Simulation summary

r²SCAN+rVV10 predicts that the reaction [C6H6N]* + MoCl5 → Cl* + [C6H6N]MoCl4 at a full inhibitor layer of aniline (bound by aniline + OH* → C6H6N* + H2O; 3.3 per nm²), less one molecule per cell, on hydroxylated (0001) surface of hexagonal La2O3 with 10.0 OH groups per nm² (cell footprint 1.20 nm²) (remark: the slab has a lower form; the surface has many forms, and lower ones may exist) has a reacting Mo···N separation at the transition state of 3.11 Å, a reacting Cl···La separation at the transition state of 3.49 Å, a reacting Mo···Cl separation at the transition state of 2.46 Å and a reacting N···La separation at the transition state of 2.72 Å.